DFT results

Compound; System; Theory; Remark; Stable charge across the gap of amorphous In3GaZn2O8 [e]
substitutional Sn on an In site near the amorphous HfO2/amorphous In3GaZn2O8 interface; at a depth of 0.9 Å in amorphous In3GaZn2O8 from interface 2, 6-fold coordinated by O; TASK; "one site in one model; shallow levels aren't counted"; 1